We ran r²SCAN on an O atom (bonded to 2 Ga and 1 Zn; 2.78 Å from the defect) at an O vacancy holding one H (charge +1; as H on metal; the missing O was bonded to 2 Ga and 1 Zn; nearest metals Zn at 1.9 Å, Ga at 2.0 Å, Ga at 3.1 Å, Zn at 3.3 Å and Zn at 3.5 Å) in amorphous Ga-Zn oxide (Ga:Zn = 1:1) (remark: not checked against measurements; a learned potential made the glass; without the cell's charged background, about 0.2 eV higher per unit of positive charge; with the core hole its sign may differ) and found that its initial-state chemical shift of the O 1s binding energy from its mean in the defect-free film is 0.56 eV and its initial-state O 1s core-level binding energy shift relative to the same atom in the defect-free structure is 0.01 eV.